DFT results

interstitial H in amorphous In-Ga oxide (In:Ga = 1:5), 180-atom sample no. 7, Fermi level at the conduction band minimum, against ½H2 by HSE06 (relaxed in HSE06) (remark: a learned potential made the glass; the activation energy is too high, to judge by measurements) => lowest formation energy plus long-range migration barrier (charge +1) 0.86 eV
NH on Si/Ti-terminated Ti5Si3(0001) by rev-vdW-DF2 (remark: the program warned about an electronic state) => work function change on adsorption (one adsorbate per 1.44 nm²) -0.22 eV, highest harmonic wavenumber of the adsorbate 3298 cm-1
clean copper (111) surface, reaction C2F3O2* → CF3* + CO2 at a full inhibitor layer of CF3COOH (bound by CF3COOH → C2O2F3* + ½ H2; 6.1 per nm²), 1.48 nm² supercell by optB88-vdW//r²SCAN+rVV10 (remark: r2SCAN+rVV10 missed its lab check on layers' densities and losses; other bonds change too) => activation barrier 2.71 eV, reaction energy (to the separated products) 1.00 eV
interstitial Cu in amorphous La2Si2O7, charge state -1, E_F at midgap, averaged over the lowest-energy site of each cell by r2SCAN meta-GGA (remark: not checked against measurements; a learned potential made the glass) => solution energy (against bulk Cu) 3.18 eV, solution energy (against a free Cu atom) -0.72 eV
reaction RhH(PF3)4(g) + 9/4 O2(g) → Rh(s) + 4 POF3(g) + 1/2 H2O(g) by RPBE//rev-vdW-DF2 (remark: this method missed its lab check, putting depositions too far uphill) => electronic reaction energy -9.92 eV, reaction free energy with each gas at 1 bar (200 °C) -10.46 eV, reaction free energy with each gas at 1 bar (300 °C) -10.59 eV, reaction free energy with each gas at 1 bar (400 °C) -10.70 eV
amorphous 5:1:6 indium-gallium-zinc oxide, In atom (with a share of the trapped electrons; neighbours O at 2.16, 2.23 and 2.25 Å; nearest metal Zn at 2.83 Å; 2.78 Å from the defect) at interstitial H (charge -1; as a hydroxyl; nearest metals Zn at 2.4 Å, Ga at 2.5 Å, Zn at 2.6 Å, In at 2.8 Å and In at 3.0 Å) by LAK ΔSCF on r²SCAN geometries (remark: not checked against measurements; a learned potential made the glass; it may ionize in a larger cell; metals trap two of the electrons, and in HSE06 such forms are almost never as stable as charge +1; without the cell's charged background, about 0.2 eV higher per unit of positive charge) => core-level In 3d binding-energy shift (relative to its element's mean in the defect-free film) -0.43 eV
two-atom system of uncharged Zn and Rh in free space, lowest state found, positive when the dipole vector (− to +) points toward Rh by scalar-relativistic r²SCAN => dipole moment (2.2 Å apart) 0.77 D
an isolated pair of neutral V and Ag atoms, lowest electronic state found, relative to the separate atoms by scalar-relativistic MP2 (remark: not checked against measurements) => interaction energy (0.7 Å apart) 560.0 eV, interaction energy (0.8 Å apart) 325.8 eV, interaction energy (0.9 Å apart) 198.1 eV, interaction energy (1 Å apart) 124.0 eV, interaction energy (1.1 Å apart) 78.73 eV, interaction energy (1.2 Å apart) 50.34 eV
reaction Ru(acac)2(CO)2(g) + 4 Al(CH3)2Cl(g) + H2(g) → RuAl2(s) + 2 Al(CH3)Cl2(g) + 2 CH3CCC(CH3)O(g) + 2 CO(g) + 6 CH3(g) + 2 H2O(g), acac: acetylacetonate by RPBE//rev-vdW-DF2 (remark: this method missed its lab check, putting depositions too far uphill) => electronic reaction energy 13.07 eV, reaction free energy with each gas at 1 bar (200 °C) 6.51 eV, reaction free energy with each gas at 1 bar (300 °C) 5.29 eV, reaction free energy with each gas at 1 bar (400 °C) 4.07 eV
amorphous HfO2 film surface with an areal OH density of 6.7/nm², reaction O-H* + Hf(NEtMe)4 → O-Hf(NEtMe)3* + HNEtMe (Hf(NEtMe)4 = tetrakis(ethylmethylamido)hafnium) at a full inhibitor layer of acetylacetone (enol) (bound by Hacac + OH* → C5H7O2* + H2O; 3.3 per nm²), less one molecule per cell,, 1.19 nm² supercell by r²SCAN+rVV10 (remark: one patch of a glass that a learned potential made) => reacting H-N distance at the transition state 1.02 Å, reacting Hf-O distance at the transition state 2.66 Å, reacting O-H distance at the transition state 1.81 Å, reacting Hf-N distance at the transition state 2.42 Å
gas-phase dissociative electron attachment e⁻ + SiMe(OEt) → SiMe⁻ + OEt by ωB97M-V//ωB97X-D3(BJ) (remark: not checked against measurements; a structure keeps a stray imaginary mode) => thermochemical threshold energy at 0 K 4.01 eV
outward migration of fluorine at the Al/Ni-terminated (110) surface of NiAl, 1.4 × 10¹⁴ F atoms/cm², migration from the most favorable site 2.15–4.3 Å deep to the most favorable one no deeper than 2.15 Å by r²SCAN+rVV10 on rescaled rev-vdW-DF2 geometries (remark: not checked against measurements) => overall barrier (without zero-point energy) 0.25 eV